Simulation summary

Within optB86b-vdW, Mg2Pt4AlSi3 (P-4m2) is found to have an electronic DOS in a window of about ±0.4 eV centered on the Fermi energy of 0.405 states/eV per atom.
Within optB86b-vdW, Nb substituting for Ta in AlB2-type TaB2 (P6/mmm) (1 in 8) is found to have an electronic DOS in a window of about ±0.4 eV centered on the Fermi energy of 0.319 states/eV per atom.